Simulation summary

Within GGA-PBE, F₂N₂PbSi in No. 65 (at a pressure of 5 GPa) is found to have an average volume per atom of 12.6 Å^3/atom. Within GGA-PBE, GeHfRh in No. 189 (-1% uniaxial strain parallel to [0001]) is found to have an average volume per atom of 16.6 Å^3/atom. Pb2HfSnO6 in P4/mmm (at 10 GPa) was studied in revTPSS, where its average volume per atom equals 13.1 Å^3/atom. orthorhombic BCr was studied in r²SCAN, where its min. optical phonon freq. at Γ (imag. as negative) equals 288.8 cm-1. ordered AgIn₀.₅Ga₀.₅S₂ in No. 82 (at a pressure of 4 GPa) was studied in GGA-PBE, where its calculated energy gap equals 0.73 eV. Within r²SCAN, anti-CdI2-type Ag₂O (+1.5% isotropic strain within the (0001) plane) is found to have a DOS near E_F (about ±0.2 eV) of 0.572 states/eV per atom, a mean Fermi velocity ⟨v_F⟩ of 3.864 10⁵ m/s, a total energy per atom referenced to zero strain of 1.038 meV atom⁻¹ and an average in-plane normal stress (+ tensile, − compressive) of 0.893 GPa. Within SevenNet-l3i5 (machine-learned potential), B₁₂Th in No. 225 (at a pressure of 2.5 GPa) is found to have a min. optical phonon freq. at Γ (imag. as negative) of 158.6 cm-1. Within GGA-PBE, WTi4C5 in R-3m (+2.4% uniaxial strain along [0001]) is found to have a DOS near E_F (about ±0.2 eV) of 0.224 states/eV per atom, a total energy per atom referenced to zero strain of 7.990 meV atom⁻¹ and a uniaxial stress σ (positive in tension) of 10.58 GPa.